Computed values

compound, space group, case, functional, remark, result
Ge, Cmcm, -, N12-SX, -, calculated energy band gap 0.84 eV
Ag3Al5, P-6m2, -, PBEsol, -, B0 97 GPa
OTaTi3, Pm-3m, -, N12, without LO-TO splitting, top zone-centre optical mode 562 cm⁻¹
Cl3CuF3LiSr, P1, -, PBEsol, not the ground state, magnetic moment 0.13 Bohr magnetons per atom
MgO2Zn, P4/mmm, -3% uniaxial deformation along [110], PBEsol, -, "energy relative to the unstrained structure 6.172 meV per atom; uniaxial stress (+ tensile, − compressive) -7.046 GPa"
O4SiTi, I-4m2, -, PBEsol+U, -, B0 210 GPa
O3Sr2Zn, Immm, -, HSE06, -, volume 15.0 Å^3/atom
Rb2LaBiTe2S2, P2/m, -, r²SCAN+SOC, -, hole effective mass mh* harmonically averaged over directions 0.478 m_e
CdMgSSe, P3m1, -, r²SCAN+D3(BJ), -, calculated energy band gap 2.28 eV
Hf2S2Se4Zr, P3m1, -, r²SCAN+D3(BJ), -, volume 24.4 Å^3/atom
Al3As4Ga, P3m1, -, r²SCAN, -, volume 22.9 Å^3/atom
cubic O3SrTi, -, strained +2.25% in shear between [110] and [001], PET-OMAD-S+D3(BJ) (machine-learned potential), -, energy relative to the unstrained structure 2.091 meV per atom; stress in shear 2.587 GPa
Au2GeSc2Sn, P-4m2, -, LAK, doubtful: it includes the strain energy of another functional's geometry, energy relative to the composition-weighted average of ScAuSn and ScAuGe in their F-43m forms 15.48 meV per atom
LaPd2Sn2, C2/m, -, r²SCAN, -, "density of states N(E) averaged over approximately EF ± 0.2 eV 0.512 states/eV per atom; directionally averaged bare plasma frequency 5.164 eV; bulk resistivity × MFP, directional mean 12.99 10⁻¹⁶ Ω m²"
CaLuS2, P4/mmm, -, LDA, -, elastic stiffness constant C13 21.29 GPa; elastic stiffness constant C33 245.3 GPa; elastic stiffness constant C44 41.81 GPa; ν_VRH 0.237; isotropic aggregate VP 5.424 km/s; isotropic aggregate VS 3.184 km/s
BaMgSi, P4/nmm, -, WC, -, density of states N(E) averaged over approximately EF ± 0.2 eV 0.117 states/eV per atom